Computed values

With SevenNet-0 (machine-learned potential), we obtain for monoclinic SnGe$_{2}$SiO$_{8}$ (space group C2) ((100) in-plane biaxial strain of +3%) a total energy per atom referenced to zero strain of 3.086 meV atom⁻¹ and a mean biaxial stress (tension positive) of 0.999 GPa. Calculations on FePt2Ni9 (space group Cmmm) (+3% biaxial strain in the (001) plane) with SevenNet-0 (machine-learned potential) yield a total energy per atom referenced to zero strain of 8.739 meV atom⁻¹ and a mean biaxial stress (tension positive) of 3.479 GPa. Calculations on hexagonal Li$_{8}$GeO$_{6}$ (space group P6$_{3}$cm) (uniaxial strain ∥ [1$\bar{1}$00]: -1%) with rigid-ion Morse (force field) yield a total energy per atom referenced to zero strain of 0.301 meV atom⁻¹ and a σ (uniaxial, tension positive) of -1.038 GPa. With r2SCAN, we obtain for Nb2O5 (space group Cmmm) (+1.2% uniaxial strain along [100]) (remark: doubtful: it includes the strain energy of another functional's geometry) a total energy per atom referenced to zero strain of 2.805 meV atom⁻¹.